Calculated properties

Q: What does r2SCAN+rVV10 with HSE06 band edges give for a BiTeBr/WSe$_{2}$ van der Waals heterostructure (remark: unreliable, as it has next to no gap)?
A: The conduction band discontinuity ΔE$_{c}$ (positive if higher in BiTeBr) is -2.115 eV.

Task: estimate the r2SCAN+rVV10 with HSE06 band edges result for an YOI/PbBi$_{2}$Te$_{4}$ van der Waals heterostructure.
Answer: conduction band discontinuity ΔE$_{c}$ (positive if higher in YOI) 2.614 eV